- Zn2Ir3Y3Mg [Amm2, orthorhombic]: HSE06 hybrid DFT calculated bandgap energy 0.0 eV